Ni<sub>3</sub>Cu<sub>3</sub>Al<sub>2</sub> in R3m, Ag atom occupying a Cu lattice site (Ag<sub>Cu</sub>) (next to 4 Al, 1 Cu and 3 Ni), 1 in 12 by DFT-PBEsol => ΔE<sub>sub</sub> 0.7 eV